DFT results

A surface Si atom (bonded to O and 2 Si, and to F of the adsorbate; 0.7 Å below the adsorbate-free surface's top heavy atom) beside reacted SF4 (split into F2S (with no bond to the surface) and 2 × F (on Si)) on Si(100)-(2×1), with one OH and one H on each dimer, and every OH on the same side of the row (coverage 0.85 per nm²) was studied in r2SCAN+rVV10 (remark: the surface is metastable, as it has a lower form; other products may be lower), where its bonded Si–O distance equals 1.64 Å, its shortest Si–Si bond length equals 2.39 Å, its longest Si-Si bond distance equals 2.44 Å and its substrate–adsorbate bond distance d(Si–F) equals 1.62 Å.
Within r2SCAN+rVV10, a Si atom (bonded to O and 3 C) of intact adsorbed SiMe3(OH) on OH-terminated amorphous HfO₂ (6.7 OH nm⁻²) (coverage 0.84 per nm²) (remark: one small patch, and a learned potential made the glass) is found to have a bonded Si–O distance of 1.68 Å, a Si-C bond length (min) of 1.86 Å, a longest Si–C bond length of 1.87 Å and a vertical offset Δz from the highest non-H atom of the pre-adsorption surface of 0.0 Å.